Calculations on MoBO3 (P6_3/m, no. 176) with hybrid DFT (HSE06) yield a calculated lowest direct bandgap of 3.26 eV, a calculated band gap in the presence of spin-orbit coupling of 3.25 eV and a ρ of 4.42 g cm⁻³.
With r²SCAN+D4, we obtain for AlGaCuF7 (Cc, no. 9) a heat of formation of -2.9 eV per atom.
Calculations on Nb2Ti3CN4 (R-3m, no. 166) with anisotropic Eliashberg theory in r²SCAN yield a r2SCAN superconducting critical temperature from the anisotropic Eliashberg equations of 19.9 K.
With DFT (r2SCAN), we obtain for Al3MgCu12S15Cl (R3m, no. 160) a photon-energy span of the optically clear window above the lowest-lying plasmon mode of 0.00 eV, a width of the hyperbolic energy window of 0.00 eV, a CIE 1976 a,b chroma of 17, a perceptual lightness L* of 35, an a* of 10 and a b* color value (+ yellow, − blue) of 13.
Calculations on Ni3PdZn4 (I4/mmm) with phonons alone in PBEsol, at 300 K yield a 300 K mean free path of conduction electrons of 26.8 nm.
Calculations on Ga2NiMn2B2 (P2/m, no. 10) (double counting: fixed, bands: r2scan, kelvin: 600) with r²SCAN+DMFT at 600 K with a fixed double counting yield a change in resistivity ρ on lowering the assumed scattering rate from Γ to Γ/10 of 7 % and an electronic contribution to the thermal conductivity of the paramagnetic phase at 600 K (DMFT) of 8.4 W m⁻¹ K⁻¹.
Calculations on bismuth oxide (Pnma, no. 62) with r²SCANh yield a net magnetization of 0.0 μ_B/atom.
With r²SCAN+rVV10, we obtain for CdSb2 (I4_122, no. 98) a ρ of 6.26 g cm⁻³, an energy relative to the most stable decomposition products of 20 meV atom⁻¹ and a cohesive energy of 2.32 eV per atom.
Calculations on WVCl6 (P-31m, no. 162) with r²SCAN+U+rVV10 yield a compression modulus of 17 GPa.
Calculations on Bi3Pt2PdIr6Hf6Sc3Sb6 (Imm2, no. 44) with DFT (r2SCAN) yield a calculated energy band gap of 0.6 eV.
Calculations on CuLuTe2 (P3m1, no. 156) (temperature: 300) with Boltzmann equation in r²SCAN yield a BTE-calculated mean phonon thermal conductivity κph at 300 K using the r²SCAN functional of 3.17 W m⁻¹ K⁻¹, a κ_lat along the lowest-conductivity axis (T = 300 K, BTE, r²SCAN) of 2.79 W m⁻¹ K⁻¹, a ratio of largest to smallest principal lattice thermal conductivity at 300 K from the phonon Boltzmann equation at the r²SCAN level of 1.20, a mean relative phonon linewidth at 300 K (BTE, r2SCAN) of 2.67 % and a Wigner coherence term as a fraction of the total lattice thermal conductivity at 300 K (r2SCAN, Boltzmann transport) of 2.50 %.
Calculations on TlCuIn2Te4 (I-4) with hybrid DFT (HSE06) yield a calculated energy band gap of 0.3 eV.
With DFT (r2SCAN), we obtain for Li2In3Sn3 (I-4m2) a volume of 28 A^3/atom.
Calculations on the (0001) facet of Lu3C2 (P-3m1, no. 164) with r²SCAN+D4 yield a work function Φ of 3.6 eV.
With r²SCAN+rVV10, we obtain for the (0001) facet of PbSi2Se2 (P-3m1, no. 164) (remark: may be polar) a γ_surf of 1.1 J m⁻².
With hybrid DFT (HSE06), we obtain for InNaS2 (R-3m, no. 166) a net magnetization of 0.0 μ_B/atom.
Calculations on RhGa2ScO6 (Cm, no. 8) with DFT (r2SCAN) yield a compression modulus of 169 GPa.
With DFT (r2SCAN), we obtain for LaCd2 (P6/mmm) a compression modulus of 48 GPa.
Calculations on Hf2YCsO6 (P-31m, no. 162) with r²SCAN0 yield a net magnetization of 0.0 μ_B/atom.
Calculations on copper(I) azide (I4_1/amd, no. 141) with r²SCAN+rVV10 yield a ρ of 3.85 g cm⁻³, an energy relative to the most stable decomposition products of 598 meV atom⁻¹ and a cohesive energy of 4.07 eV per atom. In the lab, CuN3 (I41/a) shows a density of 3.26 g/cm³ (293 K).
With Boltzmann equation in r²SCAN+rVV10, we obtain for Ga2HgSiAs4 (I-42m, no. 121) (temperature: 300, grain: 50) a BTE-calculated mean phonon thermal conductivity κph at 300 K using the r²SCAN functional of 7.18 W m⁻¹ K⁻¹, a κ_lat along the lowest-conductivity axis (T = 300 K, BTE, r²SCAN) of 6.43 W m⁻¹ K⁻¹, a ratio of largest to smallest principal lattice thermal conductivity at 300 K from the phonon Boltzmann equation at the r²SCAN level of 1.18, a mean relative phonon linewidth at 300 K (BTE, r2SCAN) of 0.95 %, a Wigner coherence term as a fraction of the total lattice thermal conductivity at 300 K (r2SCAN, Boltzmann transport) of 1.07 % and an orientationally averaged lattice contribution to the thermal conductivity for a crystallite size of 50 nm at 300 K (vdW-corrected r2SCAN) of 2.9 W m⁻¹ K⁻¹.
With r²SCAN+rVV10, we obtain for SnMgCs2 (P6_3/mmc, no. 194) a compression modulus of 11 GPa.
Calculations on Hf5Ge3N (P6_3/mcm, no. 193) with DFT (r2SCAN) yield a heat of formation of -1.1 eV per atom.
With DFT (r2SCAN), we obtain for Pt3CaO6 (C2/m, no. 12) a κL along the highest-κ direction at 300 K (r2SCAN, BTE) of 27.61 W m⁻¹ K⁻¹ and a r2SCAN-calculated κph/CLTE at T = 300 K of 2.94 MW/m.